{"compound": "orthorhombic SrHgPBr", "space_group": "Pmm2, orthorhombic", "system": "[001] axis strained uniaxially by +1%", "method": "DFT-PBE", "lattice parameter along the a axis [Å]": 4.534, "unit-cell parameter b [Å]": 6.103, "unit cell dimension c [Å]": 4.652, "ρ_calc [g/cm3]": 5.148, "mean nearest-neighbour (NN) spacing [Å]": 2.804, "min. Sr–1NN distance [Å]": 3.078}
{"compound": "zinc-blende AlP", "space_group": "F-43m", "system": "+2% biaxial strain in the (111) plane", "observed": "unstrained AlP (zinc-blende, F-43m): electronic permittivity 7.5; unstrained AlP (zincblende, F-43m): refractive index 3 (at 500 nm)", "method": "DFT-PBE", "mean high-frequency relative permittivity": 8.206, "long-wavelength refractive index n_∞ averaged over polarisation directions": 2.865, "birefringence Δn (n_e − n_o)": -0.035}